First-principles data

- amorphous Si₃N₄ with surface densities of 4.3 NH₂ and 4.3 NH per nm², reaction [C5H9O2]* + Mo(CO)6 → [C5H9O2]Mo(CO)5* + CO at a full inhibitor layer of pivalic acid (bound by tBuCOOH + NH2* → C5H9O2* + NH3; 3.4 per nm²), less one molecule per cell,, 1.16 nm² surface unit cell, gas-phase pressure of 10 Pa: transition-state theory on optB88-vdW//r2SCAN+rVV10 (remark: not checked against measurements; its edge-sharing tetrahedra may be unusually reactive; one patch of a glass that a learned potential made; the slab has a lower form; with estimated vibrations) log10 of the net rate per site in s⁻¹, ignoring competing reactions (150 °C) -7.8, log10 of the net rate per site in s⁻¹, ignoring competing reactions (250 °C) -6.3, log10 of the net rate per site in s⁻¹, ignoring competing reactions (350 °C) -5.3
- a-Al₂O₃ (7.2 OH/nm²), reaction O-H* + MoCl5 → O-MoCl4* + HCl at a full inhibitor layer of phenol (bound by phenol + OH* → C6H5O* + H2O; 3.6 per nm²), less one molecule per cell,, 1.11 nm² surface unit cell, gas-phase pressure of 10 Pa: transition-state theory on r2SCAN+rVV10 (remark: not checked against measurements; one patch of a glass that a learned potential made; the slab has a lower form; with estimated vibrations) log10 of the net rate per site in s⁻¹, ignoring competing reactions (250 °C) 2.0, log10 of the net rate per site in s⁻¹, ignoring competing reactions (400 °C) 1.4, log10 of the net rate per site in s⁻¹, ignoring competing reactions (550 °C) 1.1
- clean Ru(0001), reaction [C4H11O3P]* + Ru(dmbd)(CO)3 → [C4H11O3P]Ru(dmbd)(CO)2* + CO (Ru(dmbd)(CO)3 = tricarbonyl(2,3-dimethylbutadiene)ruthenium) at a full inhibitor layer of butylphosphonic acid (bound by BuPO3H2 → PC4H10O3* + ½ H2; 5.7 per nm²), less one molecule per cell,, 1.57 nm² surface unit cell, gas-phase pressure of 10 Pa: transition-state theory on r2SCAN+rVV10 (remark: not checked against measurements; a higher saddle may lie on the way; a spectator ligand has slipped on or left its metal; the reference layer relaxed to a lower form; with estimated vibrations) log10 of the net rate per site in s⁻¹, ignoring competing reactions (150 °C) -31.3, log10 of the net rate per site in s⁻¹, ignoring competing reactions (250 °C) -25.9, log10 of the net rate per site in s⁻¹, ignoring competing reactions (350 °C) -22.2
- methyl-functionalized amorphous SiO₂ (model of SiOCH) with 2.8 Si-CH₃/nm² and 1.4 OH/nm², reaction O-H* + SiHCl3 → O-SiCl3* + H2, 1.45 nm² surface unit cell, gas-phase pressure of 10 Pa: transition-state theory on optB88-vdW//r2SCAN+rVV10 (remark: r2SCAN+rVV10 missed its lab check on sticking probabilities; one patch of a glass that a learned potential made; the slab may have a lower form; with estimated vibrations) log10 of the net rate per site in s⁻¹, ignoring competing reactions (150 °C) -12.5, log10 of the net rate per site in s⁻¹, ignoring competing reactions (250 °C) -10.2, log10 of the net rate per site in s⁻¹, ignoring competing reactions (350 °C) -8.7, log10 of the net rate per site in s⁻¹, ignoring competing reactions (450 °C) -7.5
- clean TiN(100) surface, reaction MoO2Cl2 → MoO2Cl* + Cl* at a full inhibitor layer of thiophene (bound by thiophene → C4H3S* + ½ H2; 3.9 per nm²), less one molecule per cell,, 1.78 nm² surface unit cell, gas-phase pressure of 10 Pa: transition-state theory on rev-vdW-DF2//r2SCAN+rVV10 (remark: not checked against measurements; its electronic state is in doubt; the inhibitors move aside, over an unknown barrier; the product can fall back, so it assumes a further step that takes 1 s; with estimated vibrations) log10 of the net rate per site in s⁻¹, ignoring competing reactions (250 °C) -3.3, log10 of the net rate per site in s⁻¹, ignoring competing reactions (400 °C) -2.3, log10 of the net rate per site in s⁻¹, ignoring competing reactions (550 °C) -1.7
- a-HfO₂ (6.7 OH/nm²), reaction C5H13O2Si* + H* → C3H8 + C2H6O2Si* at a full inhibitor layer of trimethoxy(propyl)silane (bound by Si(nPr)(OMe)3 + H* → SiC5H13O2* + CH4O; 2.5 per nm²), surface cell area 1.19 nm²: transition-state theory on HSE06-D3(BJ)//r2SCAN+rVV10 (remark: r2SCAN+rVV10 missed its lab check on layers' densities and losses; one patch of a glass that a learned potential made; the loss may only thin the layer; with estimated vibrations) log10 of the net rate per site in s⁻¹, ignoring competing reactions (150 °C) -13.2, log10 of the net rate per site in s⁻¹, ignoring competing reactions (250 °C) -7.9, log10 of the net rate per site in s⁻¹, ignoring competing reactions (350 °C) -4.4, log10 of the net rate per site in s⁻¹, ignoring competing reactions (450 °C) -1.8